Computed values

BGa2Mo [P-1] was studied in r²SCAN, where its total magnetic moment per atom equals 0.00 μB/atom.

Within r²SCAN, Bi2NiSe5Sr [C2/m] is found to have a total magnetic moment per atom of 0.00 μB/atom.

Fe3Sb2 [P6_3/mmc] was studied in r2SCAN+rVV10, where its total magnetic moment per atom equals 1.59 μB/atom.

InMg3N3 [R3m] was studied in r²SCAN, where its total magnetic moment per atom equals 0.00 μB/atom.

Fe3Mn12NaNiO36W6 [P1] was studied in r2SCAN+U, where its total magnetic moment per atom equals 0.73 μB/atom.

Within r²SCAN, BaO6TiY2 [R3] is found to have a total magnetic moment per atom of 0.00 μB/atom.

Within r²SCAN, CaOZr [R3m] (remark: the magnetic order is undecided) is found to have a total magnetic moment per atom of 0.03 μB/atom.

Within r²SCAN, beta-MoB [Cmcm] is found to have a total magnetic moment per atom of 0.00 μB/atom.